DFT results

crystal & functional & remark & minimum energy thermochemically required for the reaction at 0 K [eV] \\
\hline
the gas-phase ion-pair formation e⁻ + SiMe2(NEt2) → SiMe2⁻ + NEt2⁺ (rearranged) + e⁻ & ωB97M-V//ωB97X-D3(BJ) & not checked against measurements & 7.51 \\